Simulation summary

When Ba$_2$MgMoO$_6$ in Fm-3m is calculated with r2SCAN, the conduction-band effective mass is 1.12 m_e.

When K$_2$CdSnI$_6$ in R3 (+2% biaxial strain in the (0001) plane, other dimensions held) is calculated with HSE06, the conduction-band effective mass is 0.36 m_e.